1. YCd2SbO6 (space group R3), neutral V_{Y} defect, 40 atoms/cell: r2SCAN+D3(BJ)-ATM net spin magnetic moment per cell 3 Bohr magnetons, max. atomic spin moment ms 0.291 Bohr magnetons
2. (110) intermetallic Ti4Al5 surface (space group I4/mmm), 12.2-Å-thick slab: HISS (remark: doubtful: it includes the strain energy of another functional's geometry) γ_surf 2.03 J m⁻²
3. AuInTe2 (gold indium telluride) (space group I-42m), (001) surface plane, 13.8-Å-thick slab: optPBE-vdW electron affinity (EA) 4.47 eV
4. ordered Hf0.25Zr0.75PtPd2 (space group I4/mmm): PBEsol DOS within ~0.4 eV of EF 0.458 states/eV per atom, enthalpy of mixing ΔH_mix from the P4/mmm end members HfPtPd2 and ZrPtPd2 0.807 meV per atom